r2SCAN predicts that Ni2BeSi2 in P-3m1 has a density ρ of 5.41 g/cm^3, an energy relative to the most stable decomposition products of -22 meV/atom, a cohesion energy of 4.96 eV atom⁻¹ and a total DOS at the Fermi energy of 0.21 per eV per atom.
r2SCAN predicts that V2Hf2C3 in No. 12 has a density ρ of 9.73 g/cm^3, an energy relative to the most stable decomposition products of 25 meV/atom, a cohesion energy of 7.26 eV atom⁻¹ and a total DOS at the Fermi energy of 0.37 per eV per atom.